## MgAu6In (space group P-6m2, hexagonal), neutral O_i, 24-atom cell
DFT (PBEsol) results
DOS within ~0.4 eV of EF: 0.286 states/eV per atom

## B2 ruthenium aluminide, Ta_Ru, 1 in 16
LDA (VWN) results
DOS within ~0.4 eV of EF: 0.609 states/eV per atom

## manganese monoboride (MnB) (space group Cmcm, orthorhombic)
HISS results
DOS within ~0.4 eV of EF: 0.290 states/eV per atom
spin polarization near EF: -19.88 %
largest on-site spin moment: 3.569 μB

## ScTiRh (space group P4/nmm, tetragonal)
BEEF-vdW results
DOS within ~0.4 eV of EF: 1.072 states/eV per atom